First-principles data

Task: estimate the r2SCAN result for the C11b WSi2(110) / 4 atomic planes of hcp Ru(0001) / C11b WSi2(110) junction (listed from the bottom up, matched at 1:3:1 surface cells, strained by up to 2.5%, close-packed rows parallel) (remark: this method missed its lab check; an idealized interface; a lower structure may exist).
Answer: work of adhesion (W_adh) of the upper WSi2 to the Ru interlayer 4.83 J/m2

Q: What does LAK on r2SCAN geometries give for an In atom (bonded to 6 O at 2.08 to 2.46 Å) in amorphous In-Ga-Zn oxide (In:Ga:Zn = 5:1:6) (defect-free, quenched sample 4) (remark: such values missed their lab check, which had only other elements; a learned potential made the glass)?
A: The indium-115 quadrupolar coupling C_Q is -162 MHz.

Q: What does a collision-limit estimate on PBE0-D3(BJ) give for the gas-phase reaction HfCl3(NEt2) → HfCl2(NEt2) + Cl (remark: not checked against measurements)?
A: The log10(k∞,max/s⁻¹) at 200 °C is -38.9, the log10(k∞,max/s⁻¹) at 300 °C is -29.1 and the log10(k∞,max/s⁻¹) at 400 °C is -22.3.

Task: estimate the DD-PBE0 on HSE06 geometries result for Fe on Ga's site in wurtzite GaN in P63mc (charge 0, spin 5/2, about C3v symmetry, nucleus: Ga with 4 N at 1.94 to 1.95 Å, 3.18 Å from the atom with the most spin, mean of 3 alike) (remark: the isotropic part lacks core polarization).
Answer: isotropic hyperfine parameter a(⁶⁹Ga) 6.89 MHz and Ga-69 dipolar hyperfine constant A_dip (A∥ = A_iso + 2A_dip) 1.03 MHz

Task: estimate the HSE06 (relaxed in HSE06) result for interstitial O in amorphous InGaZnO4 (cooled at 270 K/ps) (at a site where it rests at charge 0 as a peroxide ion, with O bonded to In at 2.18 Å, In at 2.21 Å, and O bonded to In at 2.11 Å) (remark: a learned potential made the glass; not checked against measurements, and a related check on crystals missed; one site in one model).
Answer: correlation energy U -1.16 eV

Task: estimate the r2SCAN result for orthorhombic LaNi2Al3 in Cmcm (r2SCAN-optimized geometry, lattice parameters a > b > c).
Answer: ρλ along the a axis at constant λ 15.4 ×10⁻¹⁶ Ω m², (ρ₀λ)_b, constant mean free path 20.9 ×10⁻¹⁶ Ω m², c-axis ρ₀λ figure of merit in the constant-mean-free-path approximation 23.7 ×10⁻¹⁶ Ω m² and product of bulk resistivity and electron mean free path ρ_0λ (constant λ, conductivity averaged over directions) 19.3 ×10⁻¹⁶ Ω m²

Q: What does PBEsol on r2SCAN geometries give for the intrinsic SF on (111) in cubic GaSb in F-43m?
A: The fault energy per unit area is 45.9 mJ/m².

Task: estimate the r2SCAN ΔSCF on r2SCAN+rVV10 geometries result for a surface Ru atom (bonded to H, 6 Al and 4 Ru, and to 2 C of the adsorbate; 0.2 Å above the adsorbate-free surface's top heavy atom) beside reacted ZnEt2 (split into C2H5Zn (on Ru) and C2H5 (on Ru)) on bare RuAl(110) (coverage 1.00 per nm²) (remark: its lab check passed, but had no case like this; its calibration, in a metal, may not carry over; other products may be lower).
Answer: E_B(Ru 3d5/2) (E_F = 0, calibrated to one experimental line) 279.15 eV